Task: estimate the r2SCAN result for the hexagonal InN (11-20) surface (film thickness 9.0 Å).
Answer: surface energy per unit area 1.53 J/m^2

Q: What does PBE give for the (100) surface of TaSiAs (space group P4/nmm) (7.0 Å film) (remark: doubtful: it includes the strain energy of another functional's geometry)?
A: The surface energy per unit area is 1.98 J/m^2.

Task: estimate the WC result for the face-centered cubic Au (111) surface (film thickness 9.6 Å) (remark: doubtful: it includes the strain energy of another functional's geometry).
Answer: surface energy per unit area 1.04 J/m^2
Measurements on Au (Fm-3m) find a mean surface energy of 1.37 J/m² (in ultra high vacuum or helium).

Q: What does PBEsol give for the Fe4Ni (110) surface (space group I4/m) (film thickness 13.3 Å)?
A: The surface energy per unit area is 3.00 J/m^2.